Crystal & System & Method & Remark & Result \\
\hline
wurtzite-type Al$_{0.75}$Sc$_{0.25}$N doped with calcium on 4.17% of the cation sites and oxygen on 4.17% of the anion sites & stress-free, one quasi-random Al34Sc12Ca2N46O2 cell, single domain & DFT (LDA) & not checked against measurements & elastic constant C11 309 GPa; elastic constant C12 152 GPa; elastic constant C13 133 GPa; elastic constant C33 216 GPa; elastic constant C44 98 GPa \\
wurtzite-type AlN containing Si at 6.25% of cation sites and charge-balancing cation vacancies at 2.08% of cation sites & (0001) film at +2% biaxial strain, one quasi-random Al44Si3N48 cell, single domain & DFT (r2SCAN) & not checked against measurements & elastic constant C11 359 GPa; elastic constant C12 104 GPa; elastic constant C13 99 GPa; elastic constant C33 317 GPa; elastic constant C44 126 GPa \\
Ce-doped polar orthorhombic ZrO$_{2}$ (Pca2₁) with Ce on 6.25% of cation sites & (001) film at -2% biaxial strain, one quasi-random Zr30Ce2O64 cell, single domain, axis 1 the long one and 3 along the polarization as counted from fluorite & DFT-PBEsol & not checked against measurements & elastic constant C11 416 GPa; elastic constant C22 377 GPa; elastic constant C33 392 GPa; elastic constant C23 147 GPa; elastic constant C13 140 GPa; elastic constant C12 191 GPa \\
polar orthorhombic (Pca21) HfO2 with Ce on 6.25% of the cation sites & (001) film at +2% biaxial strain, one quasi-random Hf30Ce2O64 cell, single domain, axis 1 the long one and 3 along the polarization as counted from fluorite & r2SCAN+rVV10 & not checked against measurements & elastic constant C11 265 GPa; elastic constant C22 379 GPa; elastic constant C33 359 GPa; elastic constant C23 114 GPa; elastic constant C13 75 GPa; elastic constant C12 85 GPa \\